Computed values

formula, case, method, remark, energy of the heaped or upright form less the flat-lying form [eV]
"cluster of 4 iridium atoms on a silanized, (101)-oriented α-cristobalite SiO2 substrate with 2.4 trimethylsilyloxy and 2.4 OH groups per square nanometre", no chemical reaction with the support, GGA-PBEsol, the same calculation in r2SCAN+rVV10 missed its lab check; may include a change of the surface itself; an atom lies within the surface; rests on an intact structure that is metastable against reacting with the surface; the flat form isn't level, 0.41
Ti_2 on clean α-Al2O3(0001), no chemical reaction with the support, GGA-PBEsol, the same calculation in r2SCAN+rVV10 missed its lab check, 1.69
cobalt cluster (n = 2) on a bare RuO2(110) substrate, no chemical reaction with the support, GGA-PBEsol, the same calculation in r2SCAN+rVV10 missed its lab check; rests on an intact structure that is metastable against reacting with the surface; the slab's magnetism may be an artefact, 1.90
cluster of 5 aluminum atoms on the ruthenium (0001) surface with a quarter monolayer of oxygen ordered (2×2) in hcp hollow sites, no chemical reaction with the support, r2SCAN+rVV10, "this method missed its lab check; a larger cell may hold a lower, longer shape; rests on an intact structure that is metastable against reacting with the surface; the slab's magnetism may be an artefact", 1.08
"Pt_5 on β-Mo2N-structured tetragonal W2N(001), bare surface", no chemical reaction with the support, GGA-PBEsol, "the same calculation in r2SCAN+rVV10 missed its lab check; rests on an intact structure that is metastable against reacting with the surface; the surface is metastable, as it has a lower form", 2.51
5-atom Mo nucleus on a Pt(111) substrate, no chemical reaction with the support, RPBE, the same calculation in r2SCAN+rVV10 missed its lab check; rests on an intact structure that is metastable against reacting with the surface, 0.32
4-atom Au nucleus on a Mo(110) substrate, no chemical reaction with the support, RPBE, "the same calculation in r2SCAN+rVV10 missed its lab check; a larger cell may hold a lower, longer shape", 0.73
a 6-atom In cluster on monolayer WSe2, unreacted with the surface, HSE06+D3(BJ)//r2SCAN+rVV10, the same calculation in r2SCAN+rVV10 missed its lab check, 0.26
"a 3-atom Pt cluster on TiN(111), with a full layer of NH in the places of the next N", unreacted with the surface, r2SCAN+rVV10, this method missed its lab check; rests on an intact structure that is metastable against reacting with the surface; an idealized termination, -0.93
a 2-atom Au cluster on monolayer MoS2, unreacted with the surface, HSE06+D3(BJ)//r2SCAN+rVV10, the same calculation in r2SCAN+rVV10 missed its lab check, -0.32
a 4-atom Re cluster on graphene, unreacted with the surface, rev-vdW-DF2, the same calculation in r2SCAN+rVV10 missed its lab check, -0.42
Al3 cluster on Al(111), no chemical reaction with the support, r2SCAN+rVV10, this method missed its lab check, 1.22
"a 4-atom Co cluster on bare WC(0001), ending in W", unreacted with the surface, r2SCAN+rVV10, this method missed its lab check, 1.24
4-atom Mo cluster on the bare m-HfO2(-111) surface, no chemical reaction with the support, rev-vdW-DF2, the same calculation in r2SCAN+rVV10 missed its lab check, -0.01
Ir_6 cluster on 1L-MoSe2, no chemical reaction with the support, rev-vdW-DF2, the same calculation in r2SCAN+rVV10 missed its lab check, -1.30
Pd_6 supported on single-layer h-BN, no chemical reaction with the support, r2SCAN+rVV10, "this method missed its lab check; the flat form may be barely stable, or a saddle", -1.92
"Mo_2/Si(100)-p(2×2), clean, asymmetric dimers", no chemical reaction with the support, rev-vdW-DF2, the same calculation in r2SCAN+rVV10 missed its lab check; may include a change of the surface itself; an atom lies within the surface; rests on an intact structure that is metastable against reacting with the surface, 1.02
Ta_5 cluster on 1L-WS2, no chemical reaction with the support, GGA-PBEsol, the same calculation in r2SCAN+rVV10 missed its lab check; the flat form isn't level, -2.05
titanium cluster (n = 6) on a bare MgO(100) substrate, no chemical reaction with the support, GGA-PBEsol, the same calculation in r2SCAN+rVV10 missed its lab check; the program warned about an electronic state, -1.16
4-atom W cluster on β-Si3N4(10-10) with 4.5 NH2 and 4.5 NH per nm², no chemical reaction with the support, r2SCAN+rVV10, this method missed its lab check; rests on an intact structure that is metastable against reacting with the surface; the flat form isn't level, -0.32
iridium cluster (n = 2) on a bare TaC(100) substrate, no chemical reaction with the support, r2SCAN+rVV10, this method missed its lab check, 2.73
4-atom Ni nucleus on a Co(0001) substrate, no chemical reaction with the support, RPBE, the same calculation in r2SCAN+rVV10 missed its lab check, 0.86
4-atom Ta nucleus on a W(110) substrate, no chemical reaction with the support, GGA-PBEsol, the same calculation in r2SCAN+rVV10 missed its lab check, 2.92
ruthenium cluster (n = 6) on a bare TiC(100) substrate, no chemical reaction with the support, GGA-PBEsol, the same calculation in r2SCAN+rVV10 missed its lab check, 2.21